r2SCAN+rVV10 run on trigonal Al4PAs3(11-20) surface (P3m1, trigonal), 7.9 Å thick film finished: electron affinity = 3.8 eV